crystal; space group; system; method; result
YCoGa2; Cmcm, No. 63; -; DFT-PBEsol; Debye temperature ΘD from the average sound velocity 305.6 K
TlIn3P2Bi2; C2, No. 5; -; DFT-HSE06; formation energy per atom -0.1 eV/atom
HfLuB4; Pmmm; -; DFT-HSE06; average DOS within approximately ±0.2 eV of the Fermi level 0.151 states/eV per atom
MgGa2Se2Te2; C2, No. 5; under biaxial strain of +2% in the (100) plane; DFT-r2SCAN; "energy relative to the unstrained structure 3.591 meV atom⁻¹; mean in-plane stress σ∥ (positive = tensile) 0.958 GPa"
tetragonal lead titanium oxide; P4mm, No. 99; [110], [001] shear strain component = +3%; DFT-r2SCAN; "energy relative to the unstrained structure 1.928 meV atom⁻¹; shearing stress (τ) 1.565 GPa"
CaAl2As2; R-3m; -; DFT-HSE06; cell volume per atom 23 Å3/atom
Cs2ZrBr5I; I4mm; -; TASK; calculated direct gap Eg,dir 3.348 eV
NaRhSSe; R3m; -; N12; electron effective mass m* 0.32 m_0